Calculated properties

r2SCAN+rVV10+SOC gives TiCuAl3 in P3m1 a DOS near EF (about ±0.2 eV) of 0.559 states/eV per atom. In experiments on unstrained RhMn (tetragonal CuAu (L1_0) type, P4/mmm), the ordered moment is 2.3 μB (for Mn, 77 K, neutron diffraction). LDA predicts that B2 RhMn (at the lattice parameters of RhGa) has a DOS near EF (about ±0.2 eV) of 0.817 states/eV per atom, an average band velocity magnitude at EF of 4.046 10⁵ m/s, a spin polarization ratio near the Fermi energy of 71.42 % and a highest spin moment of any atom of 3.285 μ_B. PBEsol gives Ag1 Cd2 Sc1 in Fm-3m (at the lattice parameters of ScAgZn2) a DOS near EF (about ±0.2 eV) of 0.344 states/eV per atom and an average band velocity magnitude at EF of 6.192 10⁵ m/s. r2SCAN+rVV10 predicts that VCu3 in Fm-3m has a DOS near EF (about ±0.2 eV) of 0.532 states/eV per atom and an average band velocity magnitude at EF of 2.944 10⁵ m/s. r2SCAN predicts that As2 Cu1 Ge1 in I-42d has a DOS near EF (about ±0.2 eV) of 0.482 states/eV per atom, a G_VRH of 19.72 GPa, a Young's modulus E in the Hill approximation of 54.48 GPa, a stiffness matrix element C11 of 89.64 GPa, a stiffness matrix element C12 of 75.28 GPa and a stiffness matrix element C13 of 64.37 GPa. r2SCAN gives TaNb2Cr2Mo in Cmmm a DOS near EF (about ±0.2 eV) of 0.765 states/eV per atom. LDA predicts that Ni5 Pt1 Sn2 in I4/mmm (remark: doubtful: the average over energy may be far from the value at the Fermi level itself, and can even change the other way) has a DOS near EF (about ±0.2 eV) of 0.529 states/eV per atom. OFR2 predicts that CGe2Si5 in P3m1 (+1.5% shear strain between [11-20] and [1-100]) has a DOS near EF (about ±0.2 eV) of 0.068 states/eV per atom. PBEsol predicts that TiTaWRu in P4mm has a DOS near EF (about ±0.2 eV) of 0.609 states/eV per atom, an average band velocity magnitude at EF of 4.531 10⁵ m/s, a G_VRH of 98.88 GPa, a Young's modulus E in the Hill approximation of 261.2 GPa, a stiffness matrix element C11 of 380.3 GPa and a stiffness matrix element C12 of 192.7 GPa. r2SCAN+SOC gives Hf1 Y3 Zn4 in P4/mmm a DOS near EF (about ±0.2 eV) of 0.790 states/eV per atom. vdW-DF3-opt1 gives In1 Pt2 Sr1 Ti1 in I-4m2 a DOS near EF (about ±0.2 eV) of 1.046 states/eV per atom. PBEsol gives HfAl3 in Pm-3m (at 12 GPa) a DOS near EF (about ±0.2 eV) of 0.398 states/eV per atom and an average band velocity magnitude at EF of 8.537 10⁵ m/s. r2SCAN predicts that Co3 V2 in I4/mmm has a DOS near EF (about ±0.2 eV) of 0.832 states/eV per atom, a spin polarization ratio near the Fermi energy of -6.37 % and a highest spin moment of any atom of 1.630 μ_B. LAK predicts that Ag2 Ru1 Sc3 in P4/mmm (under uniaxial strain of -1% in the [001] direction) has a DOS near EF (about ±0.2 eV) of 0.594 states/eV per atom, an E_strain of 0.590 meV atom⁻¹ and a uniaxial tensile stress (negative in compression) of -0.805 GPa. r2SCAN gives ordered In0.5Al0.5Bi in Pmmn a DOS near EF (about ±0.2 eV) of 0.415 states/eV per atom, a G_VRH of 21.22 GPa, a Young's modulus E in the Hill approximation of 55.77 GPa, a Poisson's ratio (Hill) of 0.314, a longitudinal acoustic velocity (polycrystalline average) of 3.062 km/s and a polycrystalline shear wave velocity of 1.595 km/s. r2SCAN gives Ge3 Ni2 Ru1 in P4/mmm a DOS near EF (about ±0.2 eV) of 0.293 states/eV per atom. r2SCAN+D3(BJ) gives BaPtGa3 in I4mm a DOS near EF (about ±0.2 eV) of 0.441 states/eV per atom. WC predicts that Al1 Co3 V2 in P4/mmm has a DOS near EF (about ±0.2 eV) of 0.777 states/eV per atom, a spin polarization ratio near the Fermi energy of 67.22 % and a highest spin moment of any atom of 1.287 μ_B. LAK predicts that Al4BSb5 in R3m has a DOS near EF (about ±0.2 eV) of 0.026 states/eV per atom. mBEEF predicts that Co1 Cu2 In1 Pd1 in P3m1 (at the lattice parameters of CoPdAu2In) has a DOS near EF (about ±0.2 eV) of 0.510 states/eV per atom, a spin polarization ratio near the Fermi energy of -22.21 % and a highest spin moment of any atom of 2.063 μ_B. r2SCAN+rVV10 predicts that Ni2 W1 in Immm (-2% equibiaxial strain in (001)) has a DOS near EF (about ±0.2 eV) of 0.548 states/eV per atom, an average band velocity magnitude at EF of 4.389 10⁵ m/s, an E_strain of 16.23 meV atom⁻¹ and a direction-averaged in-plane stress σip (positive for tension) of -10.99 GPa. r2SCAN gives Lu3 S1 Sb2 in P-3m1 a DOS near EF (about ±0.2 eV) of 0.244 states/eV per atom, an intraband plasma frequency ωp (isotropic average) of 3.534 eV, an intraband plasma frequency ωp (E ∥ ab) of 3.949 eV, a c-axis unscreened plasma energy of 2.507 eV, a bulk resistivity × MFP, directional mean of 27.75 10⁻¹⁶ Ω m² and a ρλ perpendicular to the c-axis of 22.32 10⁻¹⁶ Ω m². PBEsol gives Al1 Au2 Zr1 in P4/mmm (remark: doubtful) a DOS near EF (about ±0.2 eV) of 0.629 states/eV per atom and an average band velocity magnitude at EF of 5.693 10⁵ m/s. TASK predicts that L12-ordered Au3Cu (under uniaxial strain of -4.5% in the [111] direction) (remark: doubtful) has a DOS near EF (about ±0.2 eV) of 0.272 states/eV per atom and an average band velocity magnitude at EF of 10.21 10⁵ m/s. SCAN predicts that TaAu in P4/nmm (on the lattice of TaPt) has a DOS near EF (about ±0.2 eV) of 0.896 states/eV per atom and an average band velocity magnitude at EF of 3.107 10⁵ m/s. rSCAN predicts that S1 Sb1 Sc2 in P-6m2 has a DOS near EF (about ±0.2 eV) of 0.472 states/eV per atom and an average band velocity magnitude at EF of 4.110 10⁵ m/s. MS2 gives tungsten dioxide (WO2) in Fm-3m (+0.5% equibiaxial strain in (001)) a DOS near EF (about ±0.2 eV) of 1.470 states/eV per atom and an average band velocity magnitude at EF of 1.962 10⁵ m/s. HSE06 gives HfTe in P-6m2 a DOS near EF (about ±0.2 eV) of 0.087 states/eV per atom. GAM predicts that B2 Cr1 V1 in Amm2 (P = 2.5 GPa) has a DOS near EF (about ±0.2 eV) of 0.529 states/eV per atom and an average band velocity magnitude at EF of 3.592 10⁵ m/s. r2SCAN+rVV10 gives white tin (tin) (under uniaxial strain of +1% in the [100] direction) a DOS near EF (about ±0.2 eV) of 0.437 states/eV per atom, an average band velocity magnitude at EF of 13.34 10⁵ m/s, an E_strain of 0.364 meV atom⁻¹ and a uniaxial tensile stress (negative in compression) of 0.489 GPa. PBEsol predicts that SrNiSn2Ge in I4mm has a DOS near EF (about ±0.2 eV) of 0.300 states/eV per atom, a G_VRH of 35.59 GPa, a Young's modulus E in the Hill approximation of 91.52 GPa, a stiffness matrix element C11 of 115.1 GPa, a stiffness matrix element C12 of 46.63 GPa and a stiffness matrix element C13 of 49.84 GPa. TM gives Hf1 Mo4 Sc1 in F-43m (P = 5 GPa) a DOS near EF (about ±0.2 eV) of 0.726 states/eV per atom.